Calculated properties

Compound	System	Method	Remark	Result
Cl-terminated Si(100)-(2×1) (one Cl per dimer atom)	etch step (*Si)SiCl3 + H2O(g) → *SiH + SiCl3(OH)(g) (H2O breaking the last Si-Si back bond; once the site has reacted with 2 Cl2), computational cell spanning 1.18 nm² in the surface plane	HSE06-D3(BJ)//r²SCAN+rVV10 with a ωB97M-V cluster correction	r2SCAN+rVV10 missed its lab check on barriers; includes the strain of a crowded layer; the saddle covers only part of the step; the saddle may be that of another motion	intrinsic activation barrier (referenced to the adsorbed reactants) 0.65 eV; transition-state energy relative to the separated reactants 0.55 eV; effective activation energy Ea,eff (largest rise from any state to any subsequent state, desorption included) 0.65 eV
chlorinated α-Al2O3(0001) with surface densities of 5.1 nm⁻² terminal Cl and 5.1 nm⁻² bridging OH	reaction O-H* + HfCl4 → O-HfCl3* + HCl (first ligand exchange), calculated in a cell of 1.37 square nanometers	HSE06-D3(BJ)//r²SCAN+rVV10	r2SCAN+rVV10 missed its lab check on barriers	transition-state energy above the adsorbed reactants 1.91 eV; transition-state energy relative to the separated reactants 1.42 eV; Ea,rev from an intermediate 0.28 eV
otherwise bare AlSb(110)	reaction H2(g) + Cl* → H* + HCl(g) (exchange with a surface group; the molecule's H atom bonds to the surface group's Cl atom, and the rest of the molecule stays on the surface) at a surface Al atom, neighbouring Sb capped by H, 1.61 nm² simulation cell	RPBE//r²SCAN+rVV10	not checked against measurements	ΔE‡ (from the start of the path) 1.64 eV; transition-state energy relative to the separated reactants 1.67 eV; Ea,overall incl. desorption (largest energy increase from any state to a later one) 1.67 eV
ScF3(100) at its fivefold site	ligand transfer F* + AlCl(CH3)2 → Cl* + AlF(CH3)2, which hands Cl to a top Sc atom (originally bonded to 5 F; already with 2 Cl in place of as many F), 1.62 nm² cell	RPBE//r²SCAN+rVV10	r2SCAN+rVV10 missed its lab check on barriers; a lower path may exist; other bonds change too; the barrier may be largely the molecule's release from another site	ΔE‡ relative to the adsorbed state 1.59 eV; transition-state energy relative to the separated reactants 0.63 eV; reverse barrier height referenced to the adsorbed products 0.61 eV; Ea,overall (largest rise from any state to a later one, incl. desorption) 1.59 eV
(001) surface of SnF4	ligand transfer F* + TiCl4 → Cl* + TiFCl3, which hands Cl to a top Sn atom (originally bonded to 6 F; already with 1 Cl in place of as many F), simulation cell with a 1.65 nm² cross-section parallel to the surface	HSE06-D3(BJ)//r²SCAN+rVV10	r2SCAN+rVV10 missed its lab check on barriers; a lower path may exist; the saddle may be that of another motion	ΔE‡ relative to the adsorbed state 0.79 eV; transition-state energy relative to the separated reactants 0.39 eV; reverse barrier height referenced to the adsorbed products 0.11 eV
fluorinated ZnO(10-10) in the wurtzite structure, 11.9×10¹⁴ F/cm²	ligand transfer F* + BI3 → I* + BFI2, which hands I to a top Zn atom (originally bonded to 4 F and 1 O), simulation cell with a 1.34 nm² cross-section parallel to the surface	r²SCAN+rVV10	this method missed its lab check on barriers; a higher saddle may lie on the way; the surface is metastable, as it has a lower form	ΔE‡ relative to the adsorbed state 0.11 eV; transition-state energy relative to the separated reactants -1.40 eV; reverse barrier height referenced to the adsorbed products 0.24 eV
β-Si3N4(0001) with 6.0 OH and 6.0 NH per nm²	etch step (*N)2(*NH)Si(OH) + HF(g) + NH3(g) → (*N)(*NH)SiF(OH) + *NH + NH3(g) (HF breaking the Si-N back bond (to *N), with NH3 as the proton's relay), 1.50 nm² cell	r²SCAN+rVV10	this method missed its lab check on barriers; a higher saddle may lie on the way; a proton is already shared or passed in the adsorbed state; the saddle covers only a later part of the step; the surface is metastable, as it has a lower form	intrinsic activation barrier (referenced to the adsorbed reactants) 1.47 eV; effective activation energy Ea,eff (largest rise from any state to any subsequent state, desorption included) 1.47 eV
slab of Ge(111) whose top-layer atoms are each capped with one H	etch step (*Ge)GeH2Cl + HCl(g) → *GeH + GeH2Cl2(g) (HCl breaking the last Ge-Ge back bond), computational cell spanning 1.25 nm² in the surface plane	RPBE//r²SCAN+rVV10	r2SCAN+rVV10 missed its lab check on barriers	intrinsic activation barrier (referenced to the adsorbed reactants) 1.90 eV; transition-state energy relative to the separated reactants 1.90 eV; reverse activation barrier with respect to the adsorbed final state 2.09 eV
glassy CaMgSi2O6	reaction Si-O + HF → Si-F + H-O of one molecule with one Si-O bond, for one 1.62 Å Si–O bond chosen for a low-energy transition state, attacked Si bonded to 4 O, leaving O bonded to 1 Si and 2 Mg at 110° and 120° to that bond	PBE0-D3(BJ) on r²SCAN+rVV10 geometries	barely checked against measurements; a learned potential made the glass; other bonds change too; probably about 0.2 eV too low, to judge by coupled cluster on molecules; the search is unsure in glasses with a metal; the highest of 2 saddles; includes the molecule's move from another atom, where it may react more easily; the attacked bond doesn't fully break	ETS − E(lowest state of the molecule beside the bond) 0.09 eV
hydroxylated bixbyite In2O3(111), with 3.4 bridging OH per nm²	reaction O-InCl2* + H2O → O-InCl(OH)* + HCl (co-reactant's ligand exchange; following O-H* + InCl3 → O-InCl2* + HCl; the grafted In is bonded to one O and one OH of the surface), 1.78 nm² cell	rev-vdW-DF2//r²SCAN+rVV10	r2SCAN+rVV10 missed its lab check on barriers; a higher saddle may lie on the way; the saddle may be that of another motion	transition-state energy relative to the adsorbed state 1.52 eV; transition-state energy relative to the separated reactants 0.54 eV; Ea,rev (from an intermediate) 0.13 eV; Ea,overall incl. desorption (largest energy increase from any state to a later one) 1.79 eV
α-cristobalite SiO2(101) at 4.9 Si-CH3 groups/nm²	etch step (*O)3Si(CH3) + HCl(g) → (*O)2SiCl(CH3) + *OH (HCl breaking the Si-O back bond), computational cell spanning 1.63 nm² in the surface plane	HSE06-D3(BJ)//r²SCAN+rVV10 with a ωB97M-V cluster correction	r2SCAN+rVV10 missed its lab check on barriers	intrinsic activation barrier (referenced to the adsorbed reactants) 1.63 eV; transition-state energy relative to the separated reactants 1.30 eV; reverse barrier 0.61 eV
fluorinated monoclinic ZrO2(-111), with 18.0 F per nm²	ligand transfer F* + In(CH3)3 → CH3* + InF(CH3)2, which hands CH3 to a top Zr atom (originally bonded to 5 F and 3 O), 1.33 nm² cell	r²SCAN+rVV10	this method missed its lab check on barriers; a lower path may exist; the starting site has a lower form; the surface is metastable, as it has a lower form	ΔE‡ relative to the adsorbed state 0.42 eV; transition-state energy relative to the separated reactants -0.21 eV; reverse barrier height referenced to the adsorbed products 0.16 eV
otherwise H-terminated AlN(0001)	reaction C2H5* → H* + C2H4(g) (β-hydride elimination; the group's β H atom goes to a surface Al atom that is two bonds from its site) at two neighbouring top atoms (Al-C2H5 and Al-H), 3/4 ML H, 1.00 nm² supercell	r²SCAN+rVV10	not checked against measurements	barrier height 1.02 eV; Eb,rev referenced to the adsorbed products 0.02 eV; Ea,overall incl. desorption (largest energy increase from any state to a later one) 2.12 eV
β-Ga2O3(010) fluorinated to 2.9 terminal F and 8.7 bridging F per nm²	etch step *GaF2 + HCl(g) → *GaF2-Cl + H (on 1 O) (HCl splitting its H-Cl bond), at a site with one Ga that starts bonded to F at 1.75, F at 1.99, O at 1.87, O at 1.87 and O at 2.05 Å, 1.37 nm² cell	rev-vdW-DF2//r²SCAN+rVV10	not checked against measurements; the surface is metastable, as it has a lower form	intrinsic activation barrier (referenced to the adsorbed reactants) 0.47 eV; transition-state energy relative to the separated reactants -0.14 eV; reverse barrier 0.41 eV
clean copper (111) surface	reaction OH* → O* + H* (ligand's decomposition on a metal; following H2O → OH* + H), cell cross-section 0.88 nm² parallel to the surface	r²SCAN+rVV10	not checked against measurements	barrier height 1.69 eV; reverse barrier 1.06 eV
clean cobalt (0001) surface	reaction F* + SiF3* → SiF4 (ligand's removal by a reducing agent's fragment; following SiF4 → SiF3* + F*; the grafted Si is bonded to one Co of the surface), cell cross-section 0.84 nm² parallel to the surface	rev-vdW-DF2//r²SCAN+rVV10	not checked against measurements	barrier height 0.57 eV; Eb,rev referenced to the adsorbed products 0.03 eV
(100) surface of LiF	ligand transfer F* + AlCl2(CH3) → Cl* + AlFCl(CH3), which hands Cl to a top Li atom (originally bonded to 5 F), simulation cell with a 1.18 nm² cross-section parallel to the surface	RPBE//r²SCAN+rVV10	r2SCAN+rVV10 missed its lab check on barriers; a higher saddle may lie on the way; a lower path may exist	ΔE‡ relative to the adsorbed state 1.05 eV; transition-state energy relative to the separated reactants 0.32 eV; reverse barrier height referenced to the adsorbed products 0.77 eV; Ea,overall (largest rise from any state to a later one, incl. desorption) 1.05 eV
GaAs(110), with one OH on each top Ga and one H on each top As	reaction O-H* + WF6 → O-WF5* + HF (first ligand exchange), 1.35 nm² cell	r²SCAN+rVV10	this method missed its lab check on barriers	transition-state energy relative to the adsorbed state 0.99 eV; transition-state energy relative to the separated reactants -0.19 eV; Eb,rev referenced to the adsorbed products 1.32 eV; Ea,overall incl. desorption (largest energy increase from any state to a later one) 0.99 eV
glassy Hf2Si2O5N2	reaction Hf-N + H2 → Hf-H + H-N of one molecule with one Hf-N bond, for cleavage of one typical Hf–N bond of length 2.22 Å, Hf center bound to 3 O and 4 N, departing N bound to 4 Hf, angles at N of 94°, 112° and 113° to the bond	rev-vdW-DF2 on r²SCAN+rVV10 geometries	barely checked against measurements; a learned potential made the glass; other bonds change too; probably about 0.2 eV too low, to judge by coupled cluster on molecules; the search is unsure in glasses with a metal; the attacked bond doesn't fully break	ETS − E(lowest state of the molecule beside the bond) 2.09 eV
otherwise Cl-covered Si(001)-2×1 with rebonded SB steps	reaction H* + H* → H2(g) (recombinative desorption) at two neighbouring rebonded atoms at a step's foot (Si-H and Ge-H), 4.73 nm² cell	rev-vdW-DF2//r²SCAN+rVV10	r2SCAN+rVV10 missed its lab check on barriers	barrier height 1.69 eV; Eb,rev referenced to the adsorbed products -0.09 eV; Ea,overall incl. desorption (largest energy increase from any state to a later one) 1.89 eV
glassy La2Si2O7	reaction Si-O + NH3 → Si-NH2 + H-O of one molecule with one Si-O bond, at one typical 1.71 Å bond of the attacked SiO4 unit, leaving O shared by 2 Si and 1 La, its other bonds at 88° and 127° to this one	r²SCAN+rVV10	barely checked against measurements; a learned potential made the glass; other bonds change too; probably about 0.2 eV too low, to judge by coupled cluster on molecules; the search is unsure in glasses with a metal; the highest of 2 saddles; includes the molecule's move from another atom, where it may react more easily; a higher saddle may lie on the way	ETS − E(lowest state of the molecule beside the bond) 1.50 eV
otherwise bare AlAs(110)	reaction AsH3(g) + CH3* → AsH2* + CH4(g) (exchange with a surface group; the molecule's H atom bonds to the surface group's C atom, and the rest of the molecule stays on the surface) at a surface Al atom, neighbouring As capped by H, 1.36 nm² simulation cell	ωB97M-V//r²SCAN+rVV10	not checked against measurements	transition-state energy relative to the adsorbed state 1.15 eV; transition-state energy relative to the separated reactants 0.23 eV; Eb,rev referenced to the adsorbed products 1.28 eV
H/4H-SiC(0001) at a coverage of one H on every surface Si site	etch step (*C)3Si• + CCl4(g) → (*C)3SiCl + CCl3(g) (the dangling bond taking Cl from CCl4), computational cell spanning 0.98 nm² in the surface plane	r²SCAN+rVV10	this method missed its lab check on barriers; no saddle was found; on the hexagonally stacked one of this polytype's two terraces; semilocal DFT tends to lower or remove radicals' barriers	E_act (measured from the beginning of the reaction pathway) 0.00 eV; effective activation energy Ea,eff (largest rise from any state to any subsequent state, desorption included) 0.27 eV
hydroxylated rutile SnO2(110) with 4.7 on-top OH and 4.7 bridging OH per square nanometre	reaction O-H* + GaCl3 → O-GaCl2* + HCl (first ligand exchange), cell cross-section 1.29 nm² parallel to the surface	RPBE//r²SCAN+rVV10	r2SCAN+rVV10 missed its lab check on barriers; a lower path may exist; other bonds change too; sensitive to the slab's thickness	transition-state energy relative to the adsorbed state 1.04 eV; Ea,overall incl. desorption (largest energy increase from any state to a later one) 1.04 eV